Bi_ad on free-standing ML InSe was studied in rev-vdW-DF2, where its most stable charge with Fermi level in mid gap equals 1 e.
Within RPBE + dilute-defect thermodynamics, a molybdenum-site vacancy (V_{Mo}) in Mo3Al8 [C2/m] (mult. 4, site sym. m, cell angle β = 101°) (remark: the same calculation in r2SCAN missed its lab check on diffusion in compounds) is found to have an effective (Arrhenius) formation energy at 300 °C (stoichiometric crystal) of 1.94 eV, an effective (Arrhenius) formation energy at 300 °C (0.2 at.% excess Al) of 0.57 eV and an effective (Arrhenius) formation energy at 300 °C (0.2 at.% excess Mo) of 3.10 eV.
the gas-phase dissociation [NbF5]2 → NbF5 + NbF5 was studied in ωB97M-V//ωB97X-D3(BJ) (remark: not checked against measurements), where its bond dissociation energy at 0 K equals 1.01 eV.
Within rev-vdW-DF2//r2SCAN+rVV10, the reaction O-H* + WF6 → O-WF5* + HF (first ligand exchange) on OH-functionalized amorphous SiO2 (4.1 groups/nm²) (simulation box cross-sectional area: 1.45 nm2) (remark: r2SCAN+rVV10 missed its lab check on barriers; one patch of a glass that a learned potential made) is found to have an activation barrier (from the adsorbed state) of 0.63 eV, a transition-state energy (relative to the separated reactants) of 0.17 eV, a reverse barrier (from the adsorbed products) of 0.45 eV and an overall barrier (largest rise from any state to a later one, desorption included) of 0.66 eV.
Within ωB97M-V//ωB97X-D3(BJ), the gas-phase dissociative ionization e⁻ + tBuOH → CH3C(CH2)(CH3)OH⁺ (rearranged) + H + 2 e⁻ (parent molecule: tert-butanol) is found to have a thermochemical threshold energy at 0 K of 10.09 eV.
Within one-shot HSE06 on r2SCAN+rVV10 orbitals and geometries, a free-standing (001) slab of polar orthorhombic (Pca21) ZrO2 with 7 cation layers (polar axis: c, adsorbates: none, face labels: as-cut polarization) (remark: not checked against measurements; the film left that phase as it relaxed, and what it became depends on the search) is found to have an excess energy per surface area (mean of both faces, relative to the crystal) of 1.332 J/m² and an energy relative to the bulk monoclinic (P21/c) phase of 379.3 meV per cation.
An N atom (bonded to 2 C; accepting an H bond from N) of gaseous N,N'-dimethyl-2,4-pentanediimine (enamine) (Hnacnac) (isolated molecular species) was studied in r2SCAN on r2SCAN+rVV10 geometries, where its Bader charge of N (ground state) equals -1.27 e and its Bader charge of N (with the core hole, counting its charge) equals -1.20 e.
ZB AlN containing 25% calcium and 25% silicon (cation basis) (zero external stress, random alloy modelled by one Al24Ca12Si12N48 SQS) was studied in r2SCAN+rVV10 (remark: not checked against measurements), where its lattice constant a equals 4.521 Å.